Simulation summary

Mg3Be3Se4Te2 in P3m1; r2SCAN+SOC; volume 23.7 Å³ per atom